With DFT-HSE06, we obtain for In on Ge's site in Ge4SeS3 in P-1 (an ordered alloy, on the 2i site with 3 S neighbours at a mean 2.44 Å) a distance from the In atom to its nearest neighbour, S (charge +1) of 2.55 Å, a displacement of the In atom from the lattice site (charge +1) of 0.53 Å, a distance from the In atom to its nearest neighbour, S (charge 0) of 2.61 Å, a displacement of the In atom from the lattice site (charge 0) of 0.23 Å, a distance from the In atom to its nearest neighbour, S (charge -1) of 2.75 Å and a displacement of the In atom from the lattice site (charge -1) of 0.30 Å.